Simulation summary

formula; space group; system; method; remark; result; measured
CdHgSbP₃; P4₁, No. 76; -; r²SCAN; -; bulk modulus 50 GPa; -
Si7As5; P2/m; (201) surface; r²SCAN; -; specific surface energy 0.36 J/m²; -
CaAg2S2; P-3m1; (01-12) surface; r²SCAN; -; specific surface energy 0.50 J/m²; -
Cu₃Si₂; R3̄m, No. 166; -; r²SCAN; -; "theoretical density 6.72 g/cm3; formation energy ΔEcp relative to the most competing phases 184 meV atom⁻¹; crystal binding energy relative to isolated atoms 4.08 eV/atom; D(EF) 0.26 per eV per atom"; -
Mn₂CoNiO₆; R3, No. 146; -; r²SCAN+U; -; "modulus of rigidity 97 GPa; tensile modulus 251 GPa"; -
BiSbPo; P3m1, No. 156; -; r²SCAN+rVV10; -; bulk modulus 38 GPa; -
Rb5ErBr8; C2/m; -; HSE06; 4f levels left out; computed Eg 5.15 eV; -
GaS; Pnnm, No. 58; -; r²SCAN; -; formation energy from the elements -0.71 eV/atom; GaS (P63/mmc): formation enthalpy = -50 kcal/mol (298 K)
O3-NaRhO2; R-3m; temperature: 600, bands: hse06, doping: 21; Boltzmann transport with scattering in proportion to the density of states (r²SCAN's bands fitted to HSE06's, with spin-orbit coupling); -; "thermopower at 600 K for electron doping of 10²¹ cm⁻³ in the DOS scattering model -100 uV/K; thermoelectric power for 10²¹ holes/cm³ at 600 K assuming a relaxation time inversely proportional to the density of states 259 uV/K"; -
CuCs₂O₂; Immm, No. 71; -; r²SCAN+U; -; "modulus of rigidity 7 GPa; tensile modulus 20 GPa"; -
AlAgMg(110) slab; Cmcm, No. 63; -; r²SCAN; -; specific surface energy 0.89 J/m²; -
Be3TiO5; P21; -; r²SCAN; -; "theoretical density 3.51 g/cm3; formation energy ΔEcp relative to the most competing phases 169 meV atom⁻¹; crystal binding energy relative to isolated atoms 6.29 eV/atom"; -